DFT results

Within r2SCAN meta-GGA, the 99Ru Mössbauer spectrum of Hf4MnRu3 (Pmmm) is found to have an average isomer shift relative to Ru metal of -0.05 mm/s.
Within r2SCAN meta-GGA, VW3Cr2B4 (Amm2) is found to have a B 2p orbital occupancy per atom of 2.6 and an occupied B 2p band center relative to the Fermi level of -5.02 eV.
Within r2SCAN meta-GGA, W2Mn4Al3C3 (C2/c) is found to have a magnetic moment of 0.00 Bohr magnetons per atom.
Within r2SCAN meta-GGA, BaAg6As2 (P4/mmm) is found to have a density of states at the Fermi level of 0.26 per eV per atom.